DFT results

| Compound | System | Theory | EA [eV] |
|---|---|---|---|
| bismuth sulphide (Bi2S3) | nanosheet, -2% biaxial strain in its plane | PBEsol | 4.30 |